DFT results

1. MoHfN2 (Pnnm): DFT (PBEsol) mean atomic volume 10.7 Å³/atom
2. Bi3SbS3Te3 (Pm): PBE+D3(BJ) mean atomic volume 28.9 Å³/atom
3. PbAl (P4/mmm): PET-MAD-S 1.6 (machine-learned potential) mean atomic volume 24.3 Å³/atom
4. Li4GeS3O (Cmc21): SevenNet-0+D3(BJ) (machine-learned potential) mean atomic volume 15.7 Å³/atom